DFT results

- Ba₂Ta₅O₉ (barium tantalum oxide) (space group P4/mmm, no. 123), neutral vacant tantalum site (6-fold site), 32-atom supercell: r2SCAN-L density of states within about 0.4 eV of the Fermi level 0.135 states/eV per atom
- ordered Zr₀.₁₂₅Ti₀.₈₇₅N (space group Cmmm, no. 65), neutral vacant titanium site (site 2 of 4), 32-atom supercell: N12 density of states within about 0.4 eV of the Fermi level 0.404 states/eV per atom
- Nb₃Ta₂CN₄ (space group P6̄m2, no. 187): mBEEF density of states within about 0.4 eV of the Fermi level 0.298 states/eV per atom
- Ir3Sn7 (space group Im-3m), Ni substituting for Ir, 1 in 12: HSEsol density of states within about 0.4 eV of the Fermi level 0.198 states/eV per atom